Calculated properties

r²SCAN gives a Zn atom (bonded to 4 O at 1.93 to 2.09 Å) in amorphous InGaZnO4 (cooled at 270 K/ps) (defect-free, quenched sample 8) (remark: such values missed their lab check; a learned potential made the glass) a ⁶⁷Zn NQCC (C_Q) of 26.4 MHz and an asymmetry parameter η of the electric field gradient tensor of 0.59.